Computed values

We ran r²SCAN + SOC on Cu2InVS4 (space group Ama2) and found that its spin splitting of the valence band is 0.00 meV, its spin-splitting coefficient α_VB is 0.10 eV Å and its SOC-induced conduction-band spin splitting is 0.00 meV. When InAu6Ge2 (space group C2/m) is calculated with r²SCAN, the cell volume per atom is 19.8 Å^3/atom. When Mg2In8Sn (space group P4/mmm) is calculated with r²SCAN, the 450 nm reflectance is 87 %, the 550 nm reflectance is 88 %, the 633 nm reflectance is 87 % and the 650 nm reflectance is 86 %. When AgPdO5P (space group P-1) is calculated with r²SCAN shifted to the HSE06 gap, the computed blueshift of the absorption onset from the bandgap is 0.04 eV, the lowest photon energy with direct absorption coefficient α_dir ≥ 10 μm⁻¹ is 0.73 eV, the absorption coefficient at 589 nm from direct transitions is 44 per μm and the ideal solar cell efficiency for a 0.5 μm thick absorber with direct absorption only is 20.8 %. When Gd3Al4CmO12 (space group Pm) is calculated with r²SCAN, the cell volume per atom is 10.4 Å^3/atom. We ran r²SCAN on Pd6GeSb (space group P4/mmm) and found that its 450 nm reflectance is 64 %, its 550 nm reflectance is 68 %, its 633 nm reflectance is 67 % and its 650 nm reflectance is 66 %. We ran r²SCAN on Cu2BiYO2S2 (space group P4mm) and found that its conduction-band effective mass is 0.30 m0. When Bi4Ni4Ti3 (space group I-42m) is calculated with r²SCAN + SOC, the spin splitting of the valence band is 29 meV, the spin-splitting coefficient α_VB is 0.42 eV Å and the SOC-induced conduction-band spin splitting is 0.00 meV. We ran r²SCAN+rVV10 on K3SbTe4 (space group I-43m) and found that its cell volume per atom is 37.6 Å^3/atom. We ran r²SCAN+rVV10 on VPtSe5 (space group Cmcm) and found that its density of electronic states at ε_F is 0.21 per eV per atom. We ran r²SCAN on TcPO5 (space group C2/c) and found that its P–O nearest-neighbor distance is 1.50 Å and its Tc–O nearest-neighbor distance is 1.81 Å. We ran HSE06 on HfTeS (space group Aem2) and found that its computed direct band gap is 1.10 eV, its computed SOC-corrected band gap is 0.10 eV and its computed minimum direct band gap with spin-orbit coupling is 0.84 eV. We ran r²SCAN on AlGa2Ni5 (space group Cmmm) and found that its L* is 81, its a* value is 0.00, its CIELAB b* is 11 and its C* is 11. We ran HSE06 on C18H30CdN4O6S2 (space group P-1) and found that its computed E_gap is 3.91 eV. When Pd2Hg5 (space group P4/mbm) is calculated with r²SCAN, the average QTAIM charge of Pd is -0.09 e and the average QTAIM charge of Hg is 0.04 e. When Pt2Ca3Si4 (space group C2/m) is calculated with r²SCAN (remark: metallic, and in good metals electrons carry most of the heat), the B/G is 1.88, the longitudinal acoustic velocity is 5.16 km s⁻¹, the transverse sound velocity is 2.88 km s⁻¹, the average speed of sound is 3.20 km s⁻¹, the Θ_D is 346 K and the κ_min is 0.80 W/m·K. When NaFeCrF6 (space group P321) is calculated with r²SCAN+U, the net spin moment is 0.56 μB/atom. We ran r²SCAN on KH3FPO4 (space group P21/c) and found that its zz component of the K electric-field-gradient tensor in its principal axis system is 1.48 ×10²¹ V/m², its η_Q(K) is 0.93, its modulus of the potassium nuclear quadrupole coupling e²Qq/h is 2.16 MHz, its highest NQR transition frequency for K is 1.23 MHz, its zz component of the P electric-field-gradient tensor in its principal axis system is -3.00 ×10²¹ V/m² and its η_Q(P) is 0.92. We ran r²SCAN on Y2AgAl (space group Pmma) and found that its density of electronic states at ε_F is 0.54 per eV per atom. When Cu5GeP (space group P4/mmm) is calculated with r²SCAN, the density of electronic states at ε_F is 0.26 per eV per atom. When RuNa6F12 (space group P-1) is calculated with r²SCAN shifted to the HSE06 gap, the RI (long-wavelength limit) is 1.58, the ε_inf is 2.49, the refractive index at a wavelength of 589 nm is 1.74, the long-wavelength birefringence is 0.268, the birefringence value (Δn) at λ = 589 nm is 0.586 and the lowest photon energy with direct absorption coefficient α_dir ≥ 1 μm⁻¹ is 2.42 eV. When Mg3Zn8Al (space group R3m) is calculated with r²SCAN, the second-order elastic constant C11 is 112 GPa, the second-order elastic constant C12 is 59.7 GPa, the second-order elastic constant C13 is 52.5 GPa, the second-order elastic constant C33 is 130 GPa, the second-order elastic constant C44 is 19.3 GPa and the second-order elastic constant C14 is -5.5 GPa. We ran r²SCAN+rVV10 on IrHgBr6 (space group C2/m) and found that its average QTAIM charge of Hg is 0.72 e, its average QTAIM charge of Ir is 0.82 e and its average QTAIM charge of Br is -0.26 e. When Ga2ZnPd4Fe (space group P4/mmm) is calculated with r²SCAN, the electron occupation of the 4s subshell per gallium atom is 1.2, the barycentre of the filled part of the Ga 4s band referenced to the Fermi energy is -7.43 eV, the electron occupation of the 4p subshell per gallium atom is 2.5 and the barycentre of the filled part of the Ga 4p band referenced to the Fermi energy is -3.92 eV. We ran r²SCAN + SOC on Sc5Co4Ni (space group P4/mmm) and found that its μ₀M_spin is 0.09 T. When AcLaK2Te4 (space group P2/m) is calculated with r²SCAN+rVV10, the ΔE_hull is 3 meV/atom, the cohesive energy (E_coh) is 4.24 eV atom⁻¹, the theoretical density is 5.01 g/cc and the heat of formation with spin-orbit effects included is -1.744 eV atom⁻¹. When Sn2AlSr2 (space group Ibam) is calculated with r²SCAN, the product of resistivity and electron mean free path along the least favourable axis is 100 ×10⁻¹⁶ Ω m². When CaTi3B4O12 (space group C2) is calculated with r²SCAN+U, the zz component of the Ca electric-field-gradient tensor in its principal axis system is -2.46 ×10²¹ V/m², the η_Q(Ca) is 0.77, the modulus of the calcium nuclear quadrupole coupling e²Qq/h is 2.43 MHz and the highest NQR transition frequency for Ca is 0.487 MHz. When Sc2TiRu2 (space group Cmmm) is calculated with r²SCAN, the zz component of the Sc electric-field-gradient tensor in its principal axis system is 0.85 ×10²¹ V/m², the η_Q(Sc) is 0.45, the modulus of the scandium nuclear quadrupole coupling e²Qq/h is 4.53 MHz, the highest NQR transition frequency for Sc is 0.950 MHz, the zz component of the Ti electric-field-gradient tensor in its principal axis system is -1.05 ×10²¹ V/m² and the η_Q(Ti) is 0.04. When ordered Cs1.5Rb0.5TeO3 (space group P-3m1) is calculated with r²SCAN+rVV10, the computed minimum direct band gap with spin-orbit coupling is 3.89 eV. We ran r²SCAN on InNi2CoB (space group P4/mmm) and found that its product of resistivity and electron mean free path along the least favourable axis is 26.9 ×10⁻¹⁶ Ω m². When Au6CuMg (space group P4/mmm) is calculated with r²SCAN, the zz component of the Mg electric-field-gradient tensor in its principal axis system is -0.07 ×10²¹ V/m², the η_Q(Mg) is 0.00, the modulus of the magnesium nuclear quadrupole coupling e²Qq/h is 0.350 MHz and the highest NQR transition frequency for Mg is 0.105 MHz.